DFT results

At the LDA level, polar orthorhombic (Pca21) ZrO2 with Ge on 3.12% of the cation sites (stress-free, one quasi-random Zr31GeO64 cell) (remark: not checked against measurements) shows a mean electronic dielectric constant of 5.48.

At the HSE06-D3//r²SCAN+rVV10 level, SiCl2 on Si(100)-(2×1) with each dimer atom capped by a single Cl (coverage 0.85 per nm², reacted: SiCl3 (with Cl from the surface, on Si)) (remark: not checked against measurements; other products may be lower) shows an energy change on reactive adsorption of the gas-phase molecule (negative if exothermic) of -1.75 eV.

According to r²SCAN+rVV10//rev-vdW-DF2, Ti(CH3)Cl3 on the γ-TiAl(110) surface terminated by Al (remark: the same calculation in rev-vdW-DF2 missed its lab check; the slab's lower magnetic state isn't used) has a chemisorption or physisorption energy (negative if bound) of -2.51 eV and a formation energy referenced to solid Ti and gas-phase CH4, HCl and H2 of -5.66 eV.

According to RPBE on r²SCAN geometries, an added Cu atom in a-W4N (relaxation started from the biggest holes in the network, averaged over sites) (remark: the same calculation in r2SCAN missed its lab check; a learned potential made the glass; the glass settled further at some sites; single hops understate the barrier to diffusion) has a smallest single-jump activation barrier of 1.43 eV and a saddle-point energy of the lowest-barrier hop relative to bulk Cu of 2.67 eV.

At the ωB97M-V//ωB97X-D3(BJ) level, the gas-phase protolysis SiBr4 + HCl → SiBr3Cl + HBr shows an Eckart tunneling correction factor for the highest transition state at 100 °C of 1.1, an Eckart tunneling correction factor for the highest transition state at 200 °C of 1.1, an Eckart tunneling correction factor for the highest transition state at 300 °C of 1 and an Eckart tunneling correction factor for the highest transition state at 400 °C of 1.

According to r²SCAN+rVV10, the reaction HfCl4 → HfCl3* + Cl* at a full inhibitor layer of aniline (bound by aniline + OH* → C6H6N* + H2O; 3.6 per nm²) on wurtzite CoO(0001) with 5.7 bridging OH per nm² (a model of native cobalt oxide) (1.40 nm² of surface per supercell) (remark: not checked against measurements; from a constrained structure, not a true saddle; the constraint may raise the top) has a transition-state level, with the zero of energy at the separated reactants of -2.11 eV, an activation energy from the adsorbed state of 0.36 eV and a shift of the transition-state energy by the inhibitor, inhibited less uninhibited surface, each at its best site of 0.65 eV.

At the HSE06 on r²SCAN geometries level, SrTiO3 (Pm-3m) (cubic perovskite structure, in tension along [100], other stresses relaxed) (remark: in r2SCAN the structure is unstable, or nearly so, even before it's strained; on a coarse k-mesh that may miss the band edges) shows a band gap at the r2SCAN maximum stress of 2.79 eV.

At the LDA level, (Be, Si)-codoped w-AlN with Be on 16.7% and Si on 16.7% of cation sites (zero stress, one Al32Be8Si8N48 special quasirandom structure (SQS)) shows a static dielectric constant perpendicular to c at fixed strain of 8.91 and a κ_33 (static, fixed strain) of 10.24.

At the r²SCAN+rVV10 level, a free-standing (110) film of 10 cation layers cut from anatase (I41/amd) TiO2 (bare) (remark: not checked against measurements; the k-mesh can miss a band edge) shows an ionisation energy (mean of both faces) of 7.29 eV, an electron affinity E_vac − E_C (avg. of both sides) of 4.49 eV and a calculated electronic band gap (counting any surface states) of 2.80 eV.

According to ωB97M(2)//PBE0-D3(BJ), the gas-phase reaction ZrMe(OMe)3 → ZrMe(OMe)2 + OMe (remark: not checked against measurements) has a bond strength as the dissociation enthalpy at T = 298 K of 493.5 kJ mol⁻¹.

According to LDA, Hf0.5Zr0.5O2:Sn (polar orthorhombic, Pca2_1) with Sn on 6.25% of cation sites and 1.56% of O sites vacant, the vacancies uncompensated (fully relaxed, one Hf15Zr15Sn2O63 SQS, uniform shift-across (SA) switching path through Pbcm, O passing through the cation planes) (remark: the same calculation in r2SCAN+rVV10 missed its lab check; real films switch at far lower fields) has a homogeneous-switching coercive field from the path's steepest slope, forward of 14.6 MV/cm and an intrinsic switching field from the maximum slope of the energy path, backward of 15.2 MV/cm.

According to ωB97X-D3(BJ), the reactant complex (RC) of the protolysis TiCl4(g) + N2H4(g) → Ti(NH2NH)Cl3(g) + HCl(g) (in the singlet electronic state) has a ΔS with respect to the free reactants at 298 K and 1 bar of -168.9 J/(mol K) and a sum of Hirshfeld charges on the atoms of the first reactant of -0.45 e.